| Compound | Symmetry | System | Theory | Remark | Result | expt. |
|---|---|---|---|---|---|---|
| LaLuCu2O2S2 | P4mm | - | PBEsol+U | - | hole mass (harmonic mean over directions) 0.583 m_e; shear modulus (Hill average) 26.83 GPa; Young's modulus (Hill average) 73.50 GPa; elastic constant C11 192.7 GPa; elastic constant C12 52.07 GPa | - |
| ordered PbS0.8Te0.2 | P3m1, no. 156 | - | DFT-LDA | - | hole mass (harmonic mean over directions) 0.613 m_e | - |
| In2GaAl3Sb6 | P31m, no. 157 | - | r2SCAN meta-GGA | - | hole mass (harmonic mean over directions) 0.144 m_e | - |
| CsRbLi3Br5 | Cm | - | r2SCAN meta-GGA | - | hole mass (harmonic mean over directions) 1.346 m_e | - |
| ordered Mg0.5Cd0.5Al2O4 | F-43m, no. 216 | - | vdW-DF2 | doubtful | hole mass (harmonic mean over directions) 1.056 m_e | - |
| LiGaSeS | I212121, no. 24 | - | rev-vdW-DF2 | - | hole mass (harmonic mean over directions) 0.521 m_e; highest zone-centre vibration of the computed cell 372.6 cm⁻¹; energy of mixing from LiGaS2 and LiGaSe2 in the I-42d structure 4.474 meV/atom | - |
| ordered Cu2CdSi0.5Ge0.5S4 | Pm, no. 6 | - | r2SCAN+D3(BJ)-ATM | - | hole mass (harmonic mean over directions) 0.600 m_e; energy of mixing from Cu2CdSiS4 and Cu2CdGeS4 in the Pmn21 structure 0.740 meV/atom | - |
| Ga6NP4As | R3 | - | GAM | - | hole mass (harmonic mean over directions) 0.219 m_e | - |
| Cd6ZnS7 | R3m, no. 160 | - | r2SCAN meta-GGA | - | hole mass (harmonic mean over directions) 0.392 m_e | - |
| KYIn2I3Cl3 | P1 | - | r2SCAN+rVV10 | doubtful | hole mass (harmonic mean over directions) 0.989 m_e | - |
| CuAu-type CuGaS2 | - | - | WC | - | hole mass (harmonic mean over directions) 0.281 m_e | CuGaS2 (chalcopyrite, I-42d): hole mass 0.69 m_e |
| BaCa3SbTe2Cl | Immm, no. 71 | - | r2SCAN meta-GGA | - | hole mass (harmonic mean over directions) 0.359 m_e | - |
| BaIn2P2 | R-3m, no. 166 | - | mTASK | - | hole mass (harmonic mean over directions) 0.210 m_e | - |
| TlMgZnBO3Br2 | R3, no. 146 | - | r2SCAN meta-GGA | - | hole mass (harmonic mean over directions) 2.643 m_e | - |
| Ga2SiO5 | Pnnm, no. 58 | - | DFT (PBEsol) | - | hole mass (harmonic mean over directions) 4.061 m_e; shear modulus (Hill average) 66.96 GPa; Young's modulus (Hill average) 172.6 GPa; highest zone-centre vibration of the computed cell 1037 cm⁻¹; Poisson's ratio (Hill average) 0.289; longitudinal speed of sound in a polycrystal 7.173 km/s | - |
| RbCaH2F | P4/mmm, no. 123 | - | r2SCAN+D4 | - | hole mass (harmonic mean over directions) 0.900 m_e | - |
| RbRhO2 | R-3m, no. 166 | - | M11-L | doubtful | hole mass (harmonic mean over directions) 3.045 m_e | - |
| Na2PH | I4mm | - | r2SCAN meta-GGA | - | hole mass (harmonic mean over directions) 0.612 m_e | - |
| SrBiF5 | C2/c, no. 15 | - | SOGGA | - | hole mass (harmonic mean over directions) 2.209 m_e | - |
| RbTlSe | R3m | - | MS0 | - | hole mass (harmonic mean over directions) 0.979 m_e | - |
| Rb2AgBiCl6 | Fm-3m, no. 225 | on the lattice of Cs2AgBiCl6 | DFT-LDA | - | hole mass (harmonic mean over directions) 0.400 m_e | - |
| Cu2CdSnS2Se2 | C2 | - | HSE06 hybrid DFT | - | hole mass (harmonic mean over directions) 0.308 m_e | - |
| Rb2NaLi3H6 | C2 | - | DFT (PBEsol) | - | hole mass (harmonic mean over directions) 0.582 m_e; shear modulus (Hill average) 11.05 GPa; Young's modulus (Hill average) 28.32 GPa; highest zone-centre vibration of the computed cell 1102 cm⁻¹; Poisson's ratio (Hill average) 0.282; longitudinal speed of sound in a polycrystal 4.095 km/s | - |
| Zn2Cd2SSeTe2 | Fmm2 | - | DFT (PBEsol) | - | hole mass (harmonic mean over directions) 0.161 m_e; shear modulus (Hill average) 19.64 GPa; Young's modulus (Hill average) 52.44 GPa; highest zone-centre vibration of the computed cell 264.4 cm⁻¹; energy of mixing from Cd4SSeTe2 and Zn4SSeTe2 in the I-42m structure 11.16 meV/atom; Poisson's ratio (Hill average) 0.335 | - |
| CuGaC4P4 | P-43m, no. 215 | - | r2SCAN+D3(BJ)-ATM | - | hole mass (harmonic mean over directions) 1.249 m_e; highest zone-centre vibration of the computed cell 1457 cm⁻¹ | - |
| GaAl3P3Sb | Cm | - | DFT (PBEsol) | doubtful: the gap is so narrow that the bands may be inverted | hole mass (harmonic mean over directions) 0.306 m_e | - |
| SrCaS2 | R-3m | - | r2SCAN meta-GGA | - | hole mass (harmonic mean over directions) 0.542 m_e; shear modulus (Hill average) 38.39 GPa; Young's modulus (Hill average) 93.91 GPa; elastic constant C11 104.4 GPa; elastic constant C12 29.09 GPa | - |
| Ba2SrMoO6 | Fm-3m, no. 225 | - | TASK | doubtful | hole mass (harmonic mean over directions) 2.011 m_e | - |
| CaMgSe2 | P4/mmm, no. 123 | - | vdW-DF-C09 | - | hole mass (harmonic mean over directions) 0.325 m_e; energy relative to the R-3m structure 35.87 meV/atom | - |
| Ba2Sn3O8 | C2/m, no. 12 | - | DFT (PBEsol) | - | hole mass (harmonic mean over directions) 2.098 m_e; shear modulus (Hill average) 35.86 GPa; Young's modulus (Hill average) 96.39 GPa; Poisson's ratio (Hill average) 0.344; longitudinal speed of sound in a polycrystal 4.999 km/s | - |
| Ca2ZnTe3 | P-3m1 | - | DFT (PBEsol) | - | hole mass (harmonic mean over directions) 0.280 m_e; shear modulus (Hill average) 11.27 GPa; Young's modulus (Hill average) 31.27 GPa; elastic constant C11 61.56 GPa; elastic constant C12 43.12 GPa | - |
| SrPbSe2 | R-3m, no. 166 | - | GLLB-SC | - | hole mass (harmonic mean over directions) 0.433 m_e | - |